Calculated properties

Formula	Symmetry	Theory	Mean atomic volume [Å3/atom]
Bi2Cs2Pd	Cmcm, orthorhombic	r²SCAN+rVV10	38.7
(C3H3N3)2(I2)	P-1	r2SCAN	15.9